EAM (force field) gives the CoCuAl3(11-20) surface (No. 160) (5.5 Å thick layer) a surface energy of 1.32 J/m2. HISS gives the CaScCuSe3(010) surface (No. 11) (7.7 Å thick layer) (remark: doubtful: it includes the strain energy of another functional's geometry) a surface energy of 0.71 J/m2. SevenNet-l3i5 (machine-learned potential) gives the B2 SmTl(110) surface (5.5 Å thick layer) a surface energy of 0.54 J/m2. DFT-r2SCAN predicts that the Ga2Al(001) surface (No. 123) (12.2 Å thick layer) has a surface energy of 0.57 J/m2. DFT-HSE06 gives the (11-20) surface of BaPtGa2 (R-3m) (4.3 Å film) (remark: doubtful: it includes the strain energy of another functional's geometry) a surface energy of 0.74 J/m2. PET-OMAD-S (machine-learned potential) predicts that the Al2C(11-20) surface (No. 194) (9.3 Å thick layer) has a surface energy of 1.67 J/m2. MACE-MPA-0 (machine-learned potential) gives the MgCu2Se2(11-20) surface (No. 166) (7.8 Å thick layer) a surface energy of 0.40 J/m2. PET-OMat-S (machine-learned potential) gives the (110) surface of MgScHfFe (P4mm) (8.6 Å film) a surface energy of 1.18 J/m2. BEEF-vdW predicts that the Ti7Nb3(110) surface (No. 12) (13.0 Å thick layer) (remark: doubtful: it includes the strain energy of another functional's geometry) has a surface energy of 2.04 J/m2. PET-OMat-S (machine-learned potential) gives the (100) surface of Co2Pt5Ni3 (C2/m) (4.1 Å film) a surface energy of 2.28 J/m2. EAM (force field) predicts that the Ni3Fe(0001) surface (No. 194) (8.0 Å thick layer) has a surface energy of 1.63 J/m2. DFT-PBEsol gives the HfPd4Au4(001) surface (No. 139) (7.8 Å thick layer) a surface energy of 1.80 J/m2.